At the r²SCAN+U level, FeMoO₅P [P4₁22] shows a magnetic moment of 0.00 μB/atom.